Calculations on CoCu7 [P-6m2] with r2SCAN meta-GGA yield a formation energy per atom of 0.10 eV atom⁻¹.
With r2SCAN+D3(BJ), we obtain for ordered PtS1.5Te0.5 [P3m1] a formation energy per atom of -0.43 eV atom⁻¹.
With SevenNet-0 (machine-learned potential), we obtain for Sr2ZrO2S2 [I4/mmm] a formation energy per atom of -2.61 eV atom⁻¹.
Calculations on Ag2PbSe3 [Cmc2_1] with MACE-MPA-0 (machine-learned potential) yield a formation energy per atom of -0.15 eV atom⁻¹.
With HSE06+D3(BJ), we obtain for PtSn2Nb2S10 [P-3m1] (remark: doubtful: it includes the strain energy of another functional's geometry) a formation energy per atom of -0.76 eV atom⁻¹.
Calculations on Ru4Au5 [I4/mmm] with DFT-LDA (remark: doubtful: it includes the strain energy of another functional's geometry) yield a formation energy per atom of 0.32 eV atom⁻¹.
With MS-PBEl, we obtain for MgZrIrRh [P-42m] (remark: doubtful: it includes the strain energy of another functional's geometry) a formation energy per atom of -0.75 eV atom⁻¹.
Calculations on Nb3B4 [Immm] with OFR2 yield a formation energy per atom of -0.81 eV atom⁻¹.